We ran r2SCAN+D3(BJ) on a sheet of BiSb3Se4Te2 [Cm] (3 layers) and found that its theoretical electronic band gap is 0.78 eV.

When gadolinium cuprate(1 0 0) [I4/mmm] (film 3.9 angstroms in thickness) is calculated with DFT-r2SCAN (remark: doubtful: it includes the strain energy of another functional's geometry), the surface formation energy is 1.24 J/m2.

When GeO6V2(1 0 0) [C2/m] (film 20.6 angstroms in thickness) is calculated with DFT-r2SCAN, the WF is 6.21 eV.

We ran DFT-r2SCAN on Al3AsB2P4 [Cm] and found that its length of lattice vector a is 12.20 Å, its b-axis length is 3.586 Å and its unit cell dimension c is 8.923 Å.

When Pb substituting for Nb in L12 NbRu3 [Pm-3m] (1 in 8) is calculated with PBEsol+DMFT, the largest paramagnetic-state d-shell local moment at long times is 0.157 Bohr magnetons and the largest equal-time local magnetic moment of any d shell is 1.705 Bohr magnetons.

When a Ni_Cu center in Cu2In2Sb [C2/m] (1 out of 12) is calculated with HISS (remark: doubtful: it relaxed to a cell whose proportions differ from the given one's by over 8%), the density of electronic states g(E) within roughly 0.4 eV on either side of the Fermi level is 0.285 states/eV per atom.

When the (110) surface of SrTiF6 [Fm-3m] (9.1 Å film) is calculated with DFT-HSE06, the E_vac − E_VBM is 9.50 eV.

We ran N12 on MgN4WZn2 [I-42m] and found that its average high-frequency dielectric constant is 5.997, its n_∞ (orientational average) is 2.449 and its n_e − n_o is 0.160.

We ran DFT-PBEsol on a Ga_Si center in ordered CaGe0.5Si0.5N2 [I-4] (1 out of 4) (remark: doubtful: the moment doesn't fit the electron count, so bands are partly filled on this k-mesh) and found that its net μ_spin per cell is 0.851 Bohr magnetons and its max. atomic spin moment m_s is 0.096 Bohr magnetons.

When AlIn2P3 [Cm] is calculated with DFT-PBEsol, the atomic volume is 23.6 A^3/atom.

We ran r2SCAN+rVV10 on Ru substituting for Pb (site 2 of 2) in Pb3O4 [Pbam] (1 in 12) and found that its energy of substitution is 2.55 eV.

When ordered Ba0.5Sr2.5Au2Zn2As4 [C2/m] is calculated with DFT-HSE06 (remark: doubtful: it includes the strain energy of another functional's geometry), the energy relative to the composition-weighted average of Ba3Au2Zn2As4 and Sr3Au2Zn2As4 in their P-3m1 forms is 2.846 meV per atom.

We ran DFT-HSE06 on O3OsTl(11-20) [R-3] (film 5.4 angstroms in thickness) and found that its theoretical E_g (direct) is 0.627 eV.

When a Sc_Bi center in Bi2Ge3O9 [P63/m] (1 out of 4) is calculated with MACE-MPA-0 (machine-learned potential), the energy of substitution is -4.49 eV.

We ran DFT-PBEsol on ordered Ge0.5Si0.5O2(0 1 0) [Cmmm] (film 15.3 angstroms in thickness) and found that its electron affinity (EA) is 5.43 eV.

When a Ge_P center in rock salt indium phosphide [Fm-3m] (1 out of 16) is calculated with DFT (LDA) (remark: doubtful: it includes the strain energy of another functional's geometry), the energy of substitution is 0.49 eV.

We ran DFT-PBEsol on a neutral In_As center in AsIn3PSb [P-4m2] (pure-element reservoirs, 24-atom supercell) (remark: doubtful) and found that its formation energy E_f is 1.73 eV.

When BaIn3Sr2(1 0 1) [P4/mmm] (film 7.7 angstroms in thickness) is calculated with r2SCAN+SOC, the surface formation energy is 0.67 J/m2.

When BiMg15Te16 [I-43m] is calculated with DFT-PBEsol, the theoretical maximum gap around the Fermi energy is 1.843 eV and the theoretical E_gap (HOMO-LUMO) is 0.000 eV.

When a neutral Pd vacancy in Sr3Pd2As3 [P21/m] (32-atom cell, from the pure elements) is calculated with DFT-PBEsol, the formation energy E_f is 0.97 eV.

When a neutral Sc vacancy in Sc2InGa2N5 [R-3m] (40-atom cell) is calculated with DFT-PBEsol (remark: doubtful), the net μ_spin per cell is 0.387 Bohr magnetons and the max. atomic spin moment m_s is 0.031 Bohr magnetons.

We ran DFT-r2SCAN on Cs2IrO6Pd [P-3m1] (remark: not the ground state) and found that its length of lattice vector a is 6.367 Å and its unit cell dimension c is 5.273 Å.

We ran DFT-r2SCAN on CoCuPdSn [P3m1] and found that its density of electronic states g(E) within roughly 0.4 eV on either side of the Fermi level is 0.951 states/eV per atom.

We ran DFT (LDA) on the (100) surface of KCO2H [Cmcm] (8.8 Å film) and found that its E_vac − E_VBM is 6.84 eV.